DFT results

initially bare Si0.5Ge0.5(100), with buckled dimers (p(2×2)), after adsorbing 6.5 H per nm², reaction 1/2 H2(g) → H(surface), 1.23 nm² cell; rev-vdW-DF2//r²SCAN+rVV10 (remark: r2SCAN+rVV10 missed its lab check on metals; one random arrangement of the alloy); mean energy of reaction for building up this coverage from zero -0.67 eV; mean reaction energy between 4.9 nm⁻² and this coverage -0.71 eV